DFT results

[r2SCAN meta-GGA] orthorhombic NiSc3B7 (#63): mean interband ε″ (800–2500 nm) = 33
[r2SCAN meta-GGA] tetragonal Co2Zr2Y (#139): mean interband ε″ (800–2500 nm) = 30
[r2SCAN meta-GGA] Zr4In3Al (P4/mmm): mean interband ε″ (800–2500 nm) = 24
[r2SCAN meta-GGA] Ba2AgZn4Ge3 (P-4m2): mean interband ε″ (800–2500 nm) = 23
[r2SCAN meta-GGA] orthorhombic Ga3Ba2Ge (#69): mean interband ε″ (800–2500 nm) = 16
[r2SCAN+rVV10] orthorhombic Bi3PtBa2 (#69): mean interband ε″ (800–2500 nm) = 16
[r2SCAN meta-GGA] monoclinic Au8Cu2Hf (#12): mean interband ε″ (800–2500 nm) = 48
[r2SCAN+rVV10] In2SbTe (P4/mmm): mean interband ε″ (800–2500 nm) = 11
[r2SCAN+rVV10] monoclinic CrMnS4 (#12): mean interband ε″ (800–2500 nm) = 14
[r2SCAN meta-GGA] Ti2InGa (P4/mmm): mean interband ε″ (800–2500 nm) = 21
[r2SCAN meta-GGA] YIr2Al10 (Cmcm): mean interband ε″ (800–2500 nm) = 41
[r2SCAN+rVV10] tetragonal Pd3CaSr2Sb4 (#115): mean interband ε″ (800–2500 nm) = 23